Computed values

CuScSe₂ (C2/m)
functional: r2SCAN meta-GGA
crystal density: 5.33 g/cm^3
formation energy with respect to competing phases: -2 meV/atom
cohesive energy: 4.54 eV/atom
observed: CuScSe2 (trigonal, P-3): density = 5.39 g/cm³ (X-ray)